Simulation summary

PBE+D3(BJ) predicts that Sb incorporated on the Se sublattice in Mo2S3Se (space group #25) (1 of 4 replaced) (remark: doubtful: the moment doesn't fit the electron count, so bands are partly filled on this k-mesh) has a net spin moment of the cell of 0.809 μB and a largest spin moment on one atom of 0.105 μB.
DFT-PBEsol predicts that a neutral vacant Al site in AlGaIn2O6 (space group #146) (40-atom host supercell) has a net spin moment of the cell of 3 μB and a largest spin moment on one atom of 0.283 μB.
HSE06+D3(BJ) predicts that Ru incorporated on the Ga sublattice (site 2 of 4) in AlGa4In3P8 (space group #6) (1 of 8 replaced) (remark: doubtful) has a net spin moment of the cell of 0.500 μB and a largest spin moment on one atom of 0.274 μB.
DFT (LDA) gives Sb incorporated on the Se sublattice in MoSe2Te2W (space group #187) (x_Sb = 25%) (remark: doubtful) a net spin moment of the cell of 0.109 μB and a largest spin moment on one atom of 0.067 μB.
DFT-PBE gives a neutral vacant Ga site in AsGaInP (space group #156) (36-atom host supercell) (remark: doubtful) a net spin moment of the cell of 0.237 μB and a largest spin moment on one atom of 0.029 μB.
DFT-PBEsol gives Br incorporated on the O sublattice (2-fold site) in Cr2K3NaO8 (space group #164) (x_Br = 12.5%) a net spin moment of the cell of 1 μB and a largest spin moment on one atom of 0.827 μB.
DFT-PBE gives a neutral C-on-Si antisite (site 3 of 3) in V2Si3C5 (space group P3m1) (40-atom cell) (remark: doubtful) a net spin moment of the cell of 1.467 μB.
DFT (LDA) gives Sb incorporated on the Ge sublattice in manganese metagermanate ilmenite (1 of 8 replaced) a net spin moment of the cell of 0.926 μB and a largest spin moment on one atom of 4.694 μB.